Calculated properties

CaCrP2O7 (P-1) by r2SCAN+U → largest phonon frequency in the Brillouin zone 1220 cm^-1, highest longitudinal-optic mode frequency at the Brillouin zone centre 1218 cm^-1, DOS-weighted average phonon frequency ω_av 486 cm^-1, Debye temperature Θ_D based on the mean phonon frequency ⟨ω⟩ 933 K, max. phononic bandgap width 175 cm^-1, zero-point energy (ZPE) 90.4 meV atom⁻¹
GaInAg2Te4 (I-4), CB electrons by r2SCAN+SOC (remark: The undoped crystal's own electrons and holes change the coefficient by 10 μV/K or more up to 10¹⁸ per cm³ at 900 K, and the second set's often at heavier doping and lower temperature too. Those values hang on the gap, and on giving electrons and holes the same relaxation time. r2SCAN usually makes a gap too narrow. HSE06 gives these bands a gap of 0.93 eV) → Seebeck coefficient (1e+18 cm⁻³ doping, 600 K) -259 μV/K, Seebeck coefficient (1e+19 cm⁻³ doping, 600 K) -108 μV/K, Seebeck coefficient (1e+20 cm⁻³ doping, 600 K) -64 μV/K
SrPtSb (P-6m2), Sr 3d5/2 core level by HSE06 → binding energy below the Fermi energy 131.95 eV
TaRuAs (F-43m), at 600 K by r²SCAN → κ_lat 13 W/(m·K), isotope-pure lattice thermal conductivity (LTC) 13 W/(m·K), polycrystalline lattice thermal conductivity (100 nm grain size) 9.0 W/(m·K), phonon thermal diffusivity 5.6 mm²/s, volumetric heat capacity at constant volume 2.34 MJ/(m³ K), heat-capacity-weighted anharmonic linewidth (% of frequency) 0.79
Ba3BN3 (P4/mmm), holes by r2SCAN+SOC (remark: The undoped crystal's own electrons and holes change the coefficient by 10 μV/K or more up to 10¹⁸ per cm³ at 600 K and up to 10¹⁹ at 900 K, and the second set's often at heavier doping and lower temperature too. Those values hang on the gap, and on giving electrons and holes the same relaxation time. r2SCAN usually makes a gap too narrow. HSE06 gives these bands a gap of 1.31 eV) → maximum PF/τ at 300 K 18 ×10¹⁰ W/(m K² s), maximum PF/τ at 600 K 61 ×10¹⁰ W/(m K² s), maximum PF/τ at 900 K 99 ×10¹⁰ W/(m K² s)
HfMg2O4 (C2/m) by r²SCAN → rms vibrational amplitude of magnesium along a single axis at T = 0 K 0.049 Å, rms vibrational amplitude of hafnium along a single axis at T = 0 K 0.029 Å, rms vibrational amplitude of oxygen along a single axis at T = 0 K 0.054 Å
Cd2KRbP2 (P-3m1), T/K = 300 by r2SCAN+rVV10 → κ_lat 2.1 W/(m·K), isotope-pure lattice thermal conductivity (LTC) 2.1 W/(m·K), polycrystalline lattice thermal conductivity (100 nm grain size) 1.7 W/(m·K), phonon thermal diffusivity 1.5 mm²/s, volumetric heat capacity at constant volume 1.40 MJ/(m³ K), heat-capacity-weighted anharmonic linewidth (% of frequency) 1.9
huntite-type neodymium gallium borate, T/K = 300 by r²SCAN → median mean free path of heat-carrying phonons 13 nm, median group velocity of heat-carrying phonons 2.8 km s⁻¹, median phonon lifetime (heat-carrying modes) 4.3 ps
Y4Ba3O9 (R32) by r²SCAN → centre of the most intense infrared absorption band 436 cm^-1, intensity of the strongest IR band 3106 km/mol, sum of infrared (IR) band intensities 13202 km/mol, largest ω_LO among the polar modes 664 cm^-1
Ga2SrP2 (R-3m) by r²SCAN → rms vibrational amplitude of strontium along a single axis at T = 298 K 0.090 Å, rms vibrational amplitude of gallium along a single axis at T = 298 K 0.087 Å, rms vibrational amplitude of phosphorus along a single axis at T = 298 K 0.081 Å
NbO2I (Pnma) by r2SCAN+rVV10 and r2SCAN → Frohlich constant for electrons 1.37, polaronic binding energy of a conduction electron 75 meV, effective longitudinal optical phonon frequency 56 meV
strontium trisulfide (P-421m) by r²SCAN → Frohlich constant for electrons 2.25, polaronic binding energy of a conduction electron 53 meV, Fröhlich α (holes) 4.35, binding energy E_pol of a hole polaron 105 meV, effective longitudinal optical phonon frequency 23 meV